Sr2Cu2O5 (Pbam, no. 55) / DFT-r2SCAN / first-shell O bond distance (max.): 2.084 angstrom
Cd4OS3 (Pmn2_1, no. 31), -1.5% uniaxial strain along [100] / DFT-HSE06 / first-shell O bond distance (max.): 2.226 angstrom / strain averaged over the two transverse directions: 0.540 %
PdO2F (C222_1, no. 20) / DFT-r2SCAN / first-shell O bond distance (max.): 1.316 angstrom
CN6O (Pnma, no. 62) / r²SCAN+D3(BJ) / first-shell O bond distance (max.): 1.217 angstrom
brookite TiO2 (Pbca), +0.75% uniaxial strain along [100] / DFT-r2SCAN / first-shell O bond distance (max.): 2.049 angstrom / strain averaged over the two transverse directions: -0.252 %
C8H6O4S2W (P-1), at 1 GPa / HSE06+D3 / first-shell O bond distance (max.): 1.148 angstrom / relative change in volume ΔV/V0: -8.360 %
Pb2Ti4O9F2 (C2/m, no. 12), -1% biaxial strain in the (010) plane / DFT-r2SCAN / first-shell O bond distance (max.): 2.053 angstrom / εzz (z normal to the (010) plane): 0.710 %
PbTi3O7 (P21/m), -3% uniaxial strain along [100] / DFT-r2SCAN / first-shell O bond distance (max.): 2.221 angstrom / strain averaged over the two transverse directions: 0.784 %
orthorhombic CaZrO3, at 12 GPa / DFT-HSE06 / first-shell O bond distance (max.): 2.377 angstrom / relative change in volume ΔV/V0: -6.224 %
BaGa4O7 (Pmn2_1, no. 31), +0.5% biaxial strain in the (001) plane / DFT-HSE06 / first-shell O bond distance (max.): 1.894 angstrom
C16H11BrO (P2_1/c, no. 14), at 1.5 GPa / HSE06+D3 / first-shell O bond distance (max.): 1.214 angstrom / relative change in volume ΔV/V0: -9.793 %
KLiZnO2 (C2/m, no. 12), +3.6% uniaxial strain along [001] / DFT-r2SCAN / first-shell O bond distance (max.): 2.115 angstrom / strain averaged over the two transverse directions: -0.712 %
alpha-MoO3 (Pnma) / r²SCAN+rVV10 / first-shell O bond distance (max.): 1.942 angstrom
Ba3SrNi4O8 (Imm2, no. 44), +1% uniaxial strain along [001] / DFT-r2SCAN / first-shell O bond distance (max.): 1.889 angstrom / strain averaged over the two transverse directions: -0.331 %
PtSi2O4 (P21/c), -1% uniaxial strain along [100] / r²SCAN+rVV10 / first-shell O bond distance (max.): 2.194 angstrom / strain averaged over the two transverse directions: 0.317 %
C6H11NO2 (Pna2_1, no. 33), at 8 GPa / r²SCAN+D3(BJ) / first-shell O bond distance (max.): 1.259 angstrom / relative change in volume ΔV/V0: -17.62 %
KNaTa2O6 (Amm2), at 5 GPa / DFT-PBEsol / first-shell O bond distance (max.): 1.985 angstrom / relative change in volume ΔV/V0: -2.286 %
C7H8O2Te (P-1), -1.5% uniaxial strain along [010] / HSE06+D3 / first-shell O bond distance (max.): 1.422 angstrom / strain averaged over the two transverse directions: 0.473 %
C2H12N12O4 (C2/c, no. 15), at 4 GPa / HSE06+D3 / first-shell O bond distance (max.): 1.006 angstrom / relative change in volume ΔV/V0: -10.45 %
Ti3InO (Cmcm, no. 63), at 9 GPa / DFT-r2SCAN / first-shell O bond distance (max.): 2.174 angstrom / relative change in volume ΔV/V0: -5.515 %
C4H12Br6O4Ta2 (P-1, no. 2), at 1 GPa / r²SCAN+D3(BJ) / first-shell O bond distance (max.): 1.449 angstrom / relative change in volume ΔV/V0: -6.657 %
BaVAs2O8 (C2/m, no. 12), at 5 GPa / DFT-r2SCAN / first-shell O bond distance (max.): 1.931 angstrom / relative change in volume ΔV/V0: -7.883 %
NaAs3O4I2 (Amm2, no. 38), at 4 GPa / DFT-HSE06 / first-shell O bond distance (max.): 2.051 angstrom / relative change in volume ΔV/V0: -8.777 %